compound	symmetry	functional	calculated E_g [eV]
monoclinic Hg2Be2AuAlTe6	C2, no. 5	HSE06	1.50
MgZn2S3	Cmc21	HSE06	3.78
monoclinic NaHfO(AsO4)	C2/c, no. 15	HSE06	5.01
orthorhombic Sc2ZrCo3Si3	Pnma, no. 62	r2SCAN	0.00
orthorhombic Ra2PO2N2H	Pnma, no. 62	HSE06	4.33
Ag2CdGeSe4	Pc	HSE06 with spin-orbit coupling	1.17
La5RhSn4	Cmcm	r2SCAN	0.00
monoclinic Pb3HfO8	P2/c, no. 13	HSE06	1.47
cubic Ra2ZnTeO6	Fm-3m, no. 225	r2SCAN	1.18
monoclinic LaTa3W2MoS12	P21/m, no. 11	HSE06	1.33
orthorhombic Lu2CdSe4	Imma, no. 74	DD-r²SCANH with spin-orbit coupling	2.06
monoclinic Nb4PdPt8Au2	Cm, no. 8	r2SCAN	0.00
cubic LaZr3N4	Pm-3m, no. 221	r2SCAN	0.00
KNaLi4Sb2	R-3m	HSE06	1.59
tetragonal Ni33O32	P-42m, no. 111	r2SCAN	0.77
cubic Sr7PbO8	Fm-3m, no. 225	HSE06	3.81